* rhombohedral Li4PCl (space group R-3m): MACE-MPA-0+D3(BJ) (machine-learned potential) stiffness matrix element C44 12.87 GPa